compound; space group; method; specific surface energy [J m-2]
CoNd2C (015); Immm, orthorhombic; DFT-r2SCAN; 1.0